optB88-vdW gives Mn2IrO4 (space group No. 10) a largest spin moment on one atom of 4.355 μB.

PBEsol predicts that Nb2Mo2CN3 (space group No. 156) (+2.4% uniaxial deformation along [0001], cell otherwise fixed) has a calculated band gap of 0.00 eV.

HSE06 predicts that Ag2CdSiSe2Te2 (space group No. 7) has a formation energy of -0.37 eV/atom.

BEEF-vdW predicts that IrPtCuAl3 (space group No. 25) has a density of states within about 0.2 eV of the Fermi level of 0.529 states/eV per atom.